First-principles data

Interstitial Al in wurtzite AlN in P63mc (in its lowest form at each charge) was studied in HSE06 (remark: not checked against measurements), where its E_f(strained) − E_f(unstrained) for q = +3 at EF = E_VBM, hydrostatic ΔV/V0 = -1.5% equals 186 meV, its E_f(strained) − E_f(unstrained) for q = +3 at EF = E_VBM, hydrostatic ΔV/V0 = +1.5% equals -183 meV, its formation enthalpy change of the defect in charge state +3 with -2% equibiaxial strain in the (001) plane, Fermi energy at the valence-band edge equals -78 meV, its formation enthalpy change of the defect in charge state +3 with +2% equibiaxial strain in the (001) plane, Fermi energy at the valence-band edge equals 102 meV, its formation enthalpy change of the defect in charge state +3 with uniaxial loading along [100] to -1% strain, preferred orientation, Fermi energy at the valence-band edge equals -44 meV and its formation enthalpy change of the defect in charge state +3 with uniaxial loading along [100] to +1% strain, preferred orientation, Fermi energy at the valence-band edge equals 17 meV.
The Sc_{Si} defect in diamond cubic elemental silicon (lowest formation energy configuration for each q) was studied in HSE06, where its E_f(strained) − E_f(unstrained) for q = -1 at EF = E_VBM, hydrostatic ΔV/V0 = -1.5% equals 141 meV, its E_f(strained) − E_f(unstrained) for q = -1 at EF = E_VBM, hydrostatic ΔV/V0 = +1.5% equals -140 meV, its change in defect formation energy at -2% biaxial strain in the (001) plane, most favorable orientation, charge state -1, Fermi level at the VBM equals 100 meV, its change in defect formation energy at +2% biaxial strain in the (001) plane, most favorable orientation, charge state -1, Fermi level at the VBM equals -434 meV, its formation enthalpy change of the defect in charge state -1 with uniaxial loading along [110] to -1% strain, preferred orientation, Fermi energy at the valence-band edge equals -26 meV and its formation enthalpy change of the defect in charge state -1 with uniaxial loading along [110] to +1% strain, preferred orientation, Fermi energy at the valence-band edge equals -101 meV.